{"formula": "In2B2PAs3", "sg": "Cm", "case": "neutral antisite As on the B sublattice (As_B) (site 1 of 2), 32-atom cell, from the pure elements", "xc": "vdW-DF-cx", "remark": "doubtful: it includes the strain energy of another functional's geometry", "E_form [eV]": 0.43}
{"formula": "Sc6Ag5Cu", "sg": "Immm", "case": "neutral antisite Ag on the Sc sublattice (Ag_Sc) (next to 7 Ag, 1 Cu and 6 Sc), 24-atom cell, from the pure elements", "xc": "GGA-PBEsol", "E_form [eV]": 0.58}
{"formula": "Rb2CaThSe4", "sg": "P2/m", "case": "neutral vacant Rb site (Va_Rb) (site 1 of 2), 32-atom cell, from the pure elements", "xc": "PET-OMat-S (machine-learned potential)", "E_form [eV]": 2.24}
{"formula": "Rb2PdPtO4", "sg": "Pm", "case": "neutral vacant Pt site (Va_Pt), 32-atom cell, from the pure elements", "xc": "HSE", "remark": "doubtful: it includes the strain energy of another functional's geometry", "E_form [eV]": 3.80}
{"formula": "Ga2Al", "sg": "P4/mmm", "case": "neutral antisite Ga on the Al sublattice (Ga_Al), 54-atom cell, Ga-rich", "xc": "DFT-LDA", "remark": "doubtful: it includes the strain energy of another functional's geometry", "E_form [eV]": 0.31}
{"formula": "NaBa2Ni3O6", "sg": "Fmmm", "case": "neutral native Na interstitial (Na_i), 24-atom cell, from the pure elements", "xc": "HSE", "remark": "doubtful: it includes the strain energy of another functional's geometry", "E_form [eV]": -0.03}
{"formula": "TiPt4Pd3Si8", "sg": "Pm", "case": "neutral vacant Si site (Va_Si) (site 7 of 8), 32-atom cell, from the pure elements", "xc": "r²SCAN", "E_form [eV]": 1.12}
{"formula": "La2AuZnSi2", "sg": "P-6m2", "case": "neutral vacant La site (Va_La), 24-atom cell, from the pure elements", "xc": "MACE-MPA-0 (machine-learned potential)", "E_form [eV]": 3.57}
{"formula": "HfPt4S2Se8", "sg": "P-3m1", "case": "neutral Li interstitial, 45-atom cell, from the pure elements", "xc": "r²SCAN+D3(BJ)", "E_form [eV]": -1.64}
{"formula": "Ca3PdGa3Ge2", "sg": "P31m", "case": "neutral Ge-on-Pd antisite, 54-atom cell, from the pure elements", "xc": "GGA-PBEsol", "E_form [eV]": 0.82}
{"formula": "ordered Sn0.3Ge0.1Si0.6", "sg": "Cm", "case": "neutral vacant Sn site (Va_Sn) (site 1 of 3), 30-atom cell, from the pure elements", "xc": "GGA-PBEsol", "remark": "doubtful", "E_form [eV]": 2.87}
{"formula": "Y3Mn3S8", "sg": "R-3m", "case": "neutral antisite S on the Mn sublattice (S_Mn) (6-fold site), 28-atom cell, from the pure elements", "xc": "N12", "remark": "not the ground state; doubtful: it includes the strain energy of another functional's geometry", "E_form [eV]": 3.34}
{"formula": "YZr4O9", "sg": "P1", "case": "neutral vacant O site (Va_O) (site 2 of 9), 28-atom cell, from the pure elements", "xc": "r²SCAN", "E_form [eV]": 5.66}
{"formula": "ordered PtS0.5Se1.5", "sg": "P3m1", "case": "neutral vacant S site (Va_S), 24-atom cell, from the pure elements", "xc": "optB88-vdW", "remark": "doubtful: it includes the strain energy of another functional's geometry", "E_form [eV]": 2.05}
{"formula": "Cr2RhN", "sg": "P-6m2", "case": "neutral antisite Cr on the Rh sublattice (Cr_Rh), 36-atom cell, from the pure elements", "xc": "BEEF-vdW", "remark": "doubtful: it includes the strain energy of another functional's geometry", "E_form [eV]": 0.25}
{"formula": "In3GaP3Sb", "sg": "Amm2", "case": "neutral P vacancy (next to 1 Ga and 3 In), 32-atom cell, from the pure elements", "xc": "HSE", "remark": "doubtful: it includes the strain energy of another functional's geometry", "E_form [eV]": 2.88}
{"formula": "vacancy-ordered double perovskite Rb2TeI6", "sg": "P4/mnc", "case": "neutral antisite I on the Te sublattice (I_Te), 36-atom cell, from the pure elements", "xc": "DFT-LDA", "remark": "doubtful: it includes the strain energy of another functional's geometry", "E_form [eV]": 1.45}
{"formula": "Cs2NiP2S6", "sg": "P2_1/c", "case": "neutral antisite P on the Ni sublattice (P_Ni), 44-atom cell, from the pure elements", "xc": "r²SCAN", "E_form [eV]": 2.30}
{"formula": "Co3NiSi2", "sg": "Pmn2_1", "case": "neutral antisite Co on the Si sublattice (Co_Si) (next to 7 Co and 3 Ni), 24-atom cell, from the pure elements", "xc": "HSE", "remark": "doubtful: it includes the strain energy of another functional's geometry", "E_form [eV]": 1.01}
{"formula": "Sc3In2GaN6", "sg": "Amm2", "case": "neutral Sc vacancy (site 3 of 3), 24-atom cell, from the pure elements", "xc": "SevenNet-0+D3(BJ) (machine-learned potential)", "E_form [eV]": 8.46}
{"formula": "Mg2Hf2Zr", "sg": "I4/mmm", "case": "neutral vacant Mg site (Va_Mg), 25-atom cell, from the pure elements", "xc": "r²SCAN", "E_form [eV]": 1.55}
{"formula": "PtV2Te6", "case": "neutral antisite Pt on the vanadium sublattice (Pt_V) in a sheet, 27-atom cell, from the pure elements", "xc": "PET-OMat-S (machine-learned potential)", "E_form [eV]": -0.13}
{"formula": "Ti5Ta5Si6", "sg": "Amm2", "case": "neutral vacant Ta site (Va_Ta) (next to 5 Si, 6 Ta and 4 Ti), 32-atom cell, from the pure elements", "xc": "GGA-PBEsol", "E_form [eV]": 3.33}
{"formula": "ordered Sr0.5Ca0.5RuGe", "sg": "P4mm", "case": "neutral native Ru interstitial (Ru_i), 24-atom cell, from the pure elements", "xc": "LAK", "remark": "doubtful: it includes the strain energy of another functional's geometry", "E_form [eV]": 2.55}